Simulation summary

Task: estimate the PBEsol0 result for hexagonal WSTe [P-6m2] (+3.6% strain applied along the [11-20] axis) (remark: doubtful: it includes the strain energy of another functional's geometry).
Answer: energy difference ΔE with respect to the unstrained lattice 19.03 meV/atom

Task: estimate the PBEsol result for rhombohedral Hf2Zr2CN2 [R3m] ((0001) plane strained biaxially by +0.75%).
Answer: strain perpendicular to the (0001) plane -0.468 %